Computed values

* TiIrO₄, (110) slab, ~9 Å slab cut parallel to {100} of the tetragonal parent structure, with S occupying the outermost O sites: DFT (PBEsol) mean distance to the nearest neighbour 1.950 Å, height between the outermost atoms 10.47 Å, distance from a replaced site to the nearest atom of the rest of the film 2.194 Å
* HfTi2Ga2 in P4/mbm, (100) surface, 14.4 Å film: r2SCAN meta-GGA mean distance to the nearest neighbour 2.647 Å, distance between the film's outermost nuclei 13.15 Å, shortest distance between two atoms 2.538 Å
* HgIn₄P₄S in R3m, (112̄0) surface, 4.2 Å thick layer: HSE06 hybrid DFT mean distance to the nearest neighbour 2.455 Å, distance between the film's outermost nuclei 2.855 Å, shortest distance between two atoms 2.368 Å
* MnFeAl₂ in Cmcm, (110) surface, 12.2 Å thick layer: DFT (PBEsol) mean distance to the nearest neighbour 2.478 Å, distance between the film's outermost nuclei 10.61 Å, shortest distance between two atoms 2.407 Å